Calculated properties

Formula  Symmetry  Case  Theory  Remark  Result
stannite Cu<sub>2</sub>HgGeS<sub>4</sub>  I-42m  biaxial ε<sub>∥</sub> = +2.25%, (001) plane  SevenNet-0+D3(BJ) (machine-learned potential)  -  E<sub>strain</sub> 3.832 meV per atom; average in-plane stress (tensile positive) 1.386 GPa
In3GaO6  R3  -  DFT-PBE  doubtful: the differences between the cells may be largely numerical noise or rounding  electron effective mass 0.15 m₀
ThAu<sub>2</sub>Al<sub>2</sub>  P4/nmm  biaxial ε<sub>∥</sub> = +1.5%, (110) plane  PET-OMat-S (machine-learned potential)  -  volume per atom 21 Å³ per atom
Ca<sub>3</sub>SeTe<sub>2</sub>  P-6m2  -  DFT-PBE  -  enthalpy of formation -1.7 eV per atom